| Compound | Case | Functional | Remark | Surface-normal component of the infrared intensity per cell [km/mol] |
|---|---|---|---|---|
| low-cristobalite SiO₂(101) (single-silanol coverage: 4.9 nm⁻²) | band of the bend of OH bonded to Si (mixed with the Si-O stretch of OH bonded to Si; 3 modes per cell) at the reacting site after the step O-H* + MoCl5 → O-MoCl4* + HCl, lateral cell size 1.6 nm² | r²SCAN+rVV10 | not checked against measurements; the product may have lower forms | 84 |
| clean Si(100)-p(2×2) with buckled dimers | band of the C-H stretch of CH3 bonded to N (the lower in wavenumber of 2 such; one mode per cell) at the reacting site after the step HfCp(NMe2)3 → Hf(C5H5)(NMe2)2* + NMe2*, lateral cell size 1.2 nm² | r²SCAN+rVV10 | not checked against measurements; the product may have lower forms | 0.2 |